First-principles data

When TaNbO5 (space group Pm) (+0.75% uniaxial strain along [001]) is calculated with GGA-PBE (remark: doubtful: the cell's symmetry or starting geometry may have kept it from a lower structure), the mean electron mass is 0.48 m_e.
When HfZr2TiO8 (space group C222, No. 21) (biaxially strained by -3% in the (001) plane) is calculated with GGA-PBE, the mean electron mass is 0.79 m_e.
When SnO2 (space group P4_2/nmc, No. 137) is calculated with GGA-PBEsol, the mean electron mass is 0.15 m_e. Experimentally, SnO2 (P42/mnm) has an electron mass of 0.3 m_e (density-of-states).
We ran PBE+D3(BJ) on Rb2FBr (space group P4/mbm, No. 127) and found that its mean electron mass is 0.42 m_e.
We ran revPBE on MgLiP (space group Pnma, No. 62) and found that its mean electron mass is 0.31 m_e.
We ran GGA-PBEsol on In3GaP4 (space group P-43m, No. 215) and found that its mean electron mass is 0.06 m_e.
We ran DFT-LDA on Al6Sb5As (space group Pm, No. 6) (+1.5% strain applied along the [100] axis) and found that its mean electron mass is 0.12 m_e.
We ran DFT-LDA on hexagonal BN (-0.75% strain applied along the [1-100] axis) and found that its mean electron mass is 0.53 m_e.
When In2GeSiO7 (space group Cm) is calculated with DFT-LDA, the mean electron mass is 0.29 m_e.
When SnSiO4 (space group P-6m2) is calculated with GGA-PBEsol, the mean electron mass is 0.55 m_e.
When Ge4SSe2Te (space group Pm, No. 6) (+4.5% strain applied along the [001] axis) is calculated with DFT-LDA, the mean electron mass is 0.26 m_e.
We ran GGA-PBE on Gd2O2Se (space group P-3m1) (-2.4% uniaxial strain along [0001]) and found that its mean electron mass is 1.65 m_e.
We ran PBE+D3(BJ) on Al2SeS (space group R3m) (+2.4% biaxial strain in the (0001) plane, other dimensions held) and found that its mean electron mass is 0.49 m_e.
When Cs2KYCl6 (space group Fm-3m, No. 225) is calculated with GGA-PBEsol (remark: doubtful: the result may have an error that comes from the set-up or the analysis), the mean electron mass is 0.83 m_e.
We ran rev-vdW-DF2 on Si3GeO8 (space group R-3) (+3% biaxial strain in the (0001) plane) and found that its mean electron mass is 0.35 m_e.
We ran TPSS on wurtzite-derived MgGeN2 (biaxially strained by -1.5% in the (001) plane) and found that its mean electron mass is 0.23 m_e.
When Ge2SSe (space group P2_1/m, No. 11) (-0.8% strain applied along the [100] axis) is calculated with PW91, the mean electron mass is 0.25 m_e.
When MgHf2O5 (space group Cmcm) is calculated with r²SCAN (remark: doubtful), the mean electron mass is 0.50 m_e.
When Ge3SiO8 (space group R-3, No. 148) is calculated with r2SCAN+D3(BJ), the mean electron mass is 0.24 m_e.
We ran optB88-vdW on SnSi2Ge3 (space group C222) (remark: doubtful: the gap is so narrow that the bands may be inverted) and found that its mean electron mass is 0.14 m_e.
When SiCN2H5BrCl2 (space group Pmm2, No. 25) (pressurized to 2 GPa) is calculated with rev-vdW-DF2, the mean electron mass is 0.28 m_e.
When BaPbHfZrO6 (space group Pmmm, No. 47) is calculated with rSCAN (remark: doubtful), the mean electron mass is 0.67 m_e.
We ran GGA-PBE on Ga7AlSb8 (space group P-4m2, No. 115) (remark: doubtful: the gap is so narrow that the bands may be inverted) and found that its mean electron mass is 0.01 m_e.
We ran GGA-PBEsol on rutile TiO2 (remark: doubtful) and found that its mean electron mass is 0.83 m_e. Measurements on TiO2 (anatase, I41/amd) find an electron mass of 1 m_e (smallest effective mass, slightly oxygen-deficient).
When SnPtS4 (space group P-3m1, No. 164) is calculated with r2SCAN+rVV10, the mean electron mass is 0.45 m_e.
When ScCu2AlO4 (space group P-3m1, No. 164) is calculated with mBJ, the mean electron mass is 0.68 m_e.
We ran optB88-vdW on a sheet of WMoSe4 and found that its mean electron mass is 0.47 m_e.
We ran r²SCAN on GeSi2O6 (space group C2, No. 5) and found that its mean electron mass is 0.52 m_e.
We ran GGA-PBE on YLuSi2O7 (space group C2, No. 5) and found that its mean electron mass is 0.51 m_e.
We ran TASK on Cd2HgSeTe2 (space group I-4m2, No. 119) and found that its mean electron mass is 0.09 m_e.
We ran DFT-LDA on Cs4PbSnSe6 (space group Cm, No. 8) and found that its mean electron mass is 0.39 m_e.
When Pb3HgTe4 (space group R3m, No. 160) is calculated with rev-vdW-DF2, the mean electron mass is 0.10 m_e.